- Hf₂TiCN₂ in I4/mmm, No. 139: PBEsol volume 11.0 Å3/atom
- Mg4SiGe3N8 in P1: MACE-MPA-0 (machine-learned potential) Voigt–Reuss–Hill shear modulus 61.16 GPa, VRH Young's modulus 159.1 GPa, ν_VRH 0.301, speed of sound (longitudinal, polycrystalline) 7.552 km s⁻¹, transverse sound velocity v_t of the polycrystalline aggregate 4.032 km s⁻¹, elastic Debye temperature θ_D 576.9 K
- tin selenide, nanosheet, +0.75% in-plane biaxial strain: LDA ionization potential 4.73 eV
- cubic silver oxide: PBEsol minimum optical phonon frequency ω_min at the Γ point (imaginary modes negative) 41.59 1/cm